DFT results

| compound | case | theory | remark | NQCC C_Q for ¹⁷O [MHz] |
|---|---|---|---|---|
| InGaZnO4 in a low-density amorphous state at 4.75 g/cm³ | O atom (bonded to 1 Ga and 2 Zn; 3.67 Å from the defect) at interstitial H (charge -1; as a hydroxyl; nearest metals Zn at 2.5 Å, In at 2.9 Å, Ga at 3.3 Å, Ga at 3.4 Å and Zn at 3.6 Å) | LAK on r²SCAN geometries | such values missed their lab check; a learned potential made the glass; it may ionize in a larger cell; metals trap two of the electrons, and in HSE06 such forms are almost never as stable as charge +1 | 4.06 |